r2SCAN on r2SCAN+rVV10 geometries gives the reaction S-S + HF → S-F + H-S of one molecule with one S-S bond in GeS2 in non-crystalline form (at one 2.06 Å bond picked for a low transition state, with the attacked S bonded to 2 S, and the leaving S to 1 S and 1 Ge at an angle of 96° to the bond) (remark: barely checked against measurements; a learned potential made the glass; other bonds change too; probably about 0.2 eV too low, to judge by coupled cluster on molecules) an energy of the activated complex relative to the free gas and the bare glass of 1.96 eV and an activation energy relative to the molecule's lowest-energy state next to the bond of 2.19 eV. ωB97M-V//ωB97X-D3(BJ) gives the removal of one neutral hydrogen atom from a free, rearranged TaH2Cl3⁺ ion to leave TaHCl3⁺ (remark: not checked against measurements) a dissociation energy at 0 K of 1.48 eV. DFT (r2SCAN) gives one La interstitial in hydrogenated amorphous silicon carbide, a-SiC:H, at 42% H (mean over the most stable site of each cell) (remark: not checked against measurements; the glass is a bond-switching model) a (1+/3+) level relative to the valence band maximum of 0.13 eV. B2GP-PLYP-D3(BJ)//ωB97X-D3(BJ) predicts that gas-phase NbF5(NH3) fragmentation yielding NbF5 and NH3 (remark: not checked against measurements) has a BDE(0 K) of 1.22 eV. DFT-PBEsol predicts that B-doped wurtzite GaN with B on 16.7% of cation sites ((0001) layer, -3% biaxial strain, one quasi-random Ga40B8N48 structure, lowest polarization-inversion path found with no constraint on the path, 48 formula units) (remark: not checked against measurements) has a ferroelectric switching barrier of 115.0 meV per formula unit. rev-vdW-DF2 gives W2Cl10(s) (hypothetical molecular solid isotypic with the molybdenum analogue, P-1, Z(primitive) = 1) (remark: this method missed its lab check on differences between like compounds; melting and decomposition are ignored; the crystal's vibrations may need more k-points; the crystal's electronic state is unsure; this functional's sublimation energies depend on the pseudopotentials) a common logarithm of the equilibrium vapor pressure in Pa at 25 °C of -2.6, a common logarithm of the equilibrium vapor pressure in Pa at 75 °C of -0.1, a common logarithm of the equilibrium vapor pressure in Pa at 125 °C of 1.9, a common logarithm of the equilibrium vapor pressure in Pa at 175 °C of 3.3 and a temperature for a sublimation pressure of 1 Torr of 407 K. DFT (r2SCAN) gives the single Shockley stacking fault (3,1) on (0001) in SiC (space group P63mc) (4H stacking, Zhdanov indices ordered towards the Si face, ε⊥ = −3%, negative for compression, with work against the corresponding constant stress counted, fault periodicity 49 Å) (remark: not checked against measurements; a shift away from the gap comes only from the repetition) a calculated bandgap narrowing of 0.279 eV, a VBM shift relative to the perfect crystal of -0.008 eV and a conduction band offset relative to the perfect crystal (positive upward) of -0.287 eV. HSE06 at r2SCAN's lattice predicts that substitutional B next to substitutional Au (BSi–AuSi) in diamond cubic Si (space group Fd-3m) (net charge 0, Cs with pseudo-C3v symmetry) (remark: the ground state's spin is unsure; another spin is lower in r2SCAN) has an average B–Si bond length (3 bonds of the defect B, 64-site supercell, single k-point) of 2.052 Å.